Simulation summary

compound	system	method	remark	d_Cl-Nb [angstrom]	height above the topmost non-hydrogen atom of the adsorbate-free surface [angstrom]
pristine Rh(111)	Cl atom (bonded to Nb) of intact adsorbed NbCl5, coverage 1.01 per nm²	r²SCAN+rVV10	at best metastable, as a reacted form is lower	2.36	4.5